trigonal TaRh2B2 (space group P31), wavelength: 633, thickness: 10
functional: r2SCAN, from the optical spectrum
plasma energy of the free electrons: 1.76 eV

orthorhombic Ca2InN (space group Cmcm)
functional: r2SCAN, from the optical spectrum
plasma energy of the free electrons: 2.81 eV

orthorhombic BaTh2Se6 (space group Immm)
functional: r2SCAN+rVV10, from the optical spectrum
plasma energy of the free electrons: 3.99 eV

tetragonal Ba2TaO4 (space group I4/mmm)
functional: r2SCAN, from the optical spectrum
plasma energy of the free electrons: 3.40 eV

trigonal Ba2Pd4Sb2S (space group P-3m1), wavelength: 633, thickness: 10
functional: PBEsol, from the optical spectrum
plasma energy of the free electrons: 3.41 eV

tetragonal Li4SnSb3 (space group P4/mmm)
functional: r2SCAN+rVV10, from the optical spectrum
plasma energy of the free electrons: 6.61 eV

CrB-type strontium monosilicide
functional: r2SCAN, from the optical spectrum
plasma energy of the free electrons: 2.39 eV

KNb3S6 (space group P21/m), wavelength: 555, thickness: 200
functional: PBEsol, from the optical spectrum
plasma energy of the free electrons: 2.14 eV